DFT results

## amorphous SiO₂ surface with an F coverage of 4.1 nm⁻², ligand transfer F* + SnCl4 → Cl* + SnFCl3, which hands Cl to a top Si atom (originally bonded to 3 O and 1 F), surface unit cell of 1.45 nm²
r²SCAN+rVV10 results
remark: not checked against measurements; one patch of a glass that a learned potential made; the surface is metastable, as it has a lower form
E_ads of the reactant prior to reaction (more negative = stronger binding): -0.60 eV
ΔE_rxn (separated reactants → separated products): 0.90 eV
energy of reaction from the isolated reactants to the adsorbed products, without desorption: 0.53 eV
E_des(product): 0.37 eV